Calculated properties

Crystal, Symmetry, Method, Volume [Å³/atom]
monoclinic KC9, No. 12, r2SCAN+rVV10, 12.6
orthorhombic NaCu2O2, No. 62, r2SCAN+rVV10, 11.6